[EAM (force field)] orthorhombic FeCoNi2 (Cmmm): lowest optical-branch frequency at the BZ center (negative for an imaginary mode) = 112.2 cm-1
[PET-OMAD-S (machine-learned potential)] tetragonal TiGa8 (I4/mmm): lowest optical-branch frequency at the BZ center (negative for an imaginary mode) = -40.97 cm-1
[Tersoff (force field)] 4H-Ge (P63/mmc), +3.6% shear strain between [1-100] and [11-20]: lowest optical-branch frequency at the BZ center (negative for an imaginary mode) = 74.21 cm-1
[PET-OMat-S (machine-learned potential)] rhombohedral Sn3Ge2Si9 (R3m): lowest optical-branch frequency at the BZ center (negative for an imaginary mode) = 13.56 cm-1
[r2SCAN+D3(BJ)] trigonal Te (P3121), -2.4% biaxial strain in the (0001) plane, other dimensions held: lowest optical-branch frequency at the BZ center (negative for an imaginary mode) = 90.19 cm-1
[MACE-MPA-0 (machine-learned potential)] tetragonal TiTaO4 (I-4m2): lowest optical-branch frequency at the BZ center (negative for an imaginary mode) = 63.88 cm-1
[PET-OMat-S (machine-learned potential)] trigonal ordered Cd0.75Zn0.25S (P3m1), in the Cd3ZnSe4 lattice: lowest optical-branch frequency at the BZ center (negative for an imaginary mode) = 38.45 cm-1
[MACE-MPA-0+D3(BJ) (machine-learned potential)] HfSnS2Se2 (P3m1): lowest optical-branch frequency at the BZ center (negative for an imaginary mode) = 15.42 cm-1
[PET-OMat-S (machine-learned potential)] monoclinic TiGa2AlP4 (Pm): lowest optical-branch frequency at the BZ center (negative for an imaginary mode) = 64.76 cm-1
[r2SCAN] ScInN2 (R-3m), +1.5% uniaxial strain along [0001]: lowest optical-branch frequency at the BZ center (negative for an imaginary mode) = 130.5 cm-1, one-third of the trace of the high-frequency dielectric tensor = 8.181, static refractive index n(0) averaged over directions = 2.860, optical birefringence (extraordinary minus ordinary) = -0.035
[PET-OMAD-S (machine-learned potential)] orthorhombic Ba2GaNbO6 (Pmm2) (remark: doubtful): lowest optical-branch frequency at the BZ center (negative for an imaginary mode) = 88.13 cm-1
[MACE-MPA-0 (machine-learned potential)] orthorhombic MnOTe (Imm2) (remark: doubtful): lowest optical-branch frequency at the BZ center (negative for an imaginary mode) = 39.96 cm-1